Simulation summary

We ran DFT (PBEsol) on a neutral Ag interstitial in InSn₂AgTe₄ [P2/m, monoclinic] (periodic cell with 32 atoms) and found that its density of states N(E) averaged over approximately EF ± 0.4 eV is 0.363 states/eV per atom. We ran BEEF-vdW on the (100) surface of Pt7Ni4 [P-1] (13.6 Å film) and found that its net magnetization is 0.48 μB per atom. We ran DFT (r2SCAN) on ZrHf₃N [Pm3̄m, cubic] and found that its a is 4.511 angstrom. We ran vdW-DF-C09 on the (101) facet of CoNb₄As [P4/mcc, tetragonal] (3.9 Å thick film) and found that its work function Φ is 3.89 eV.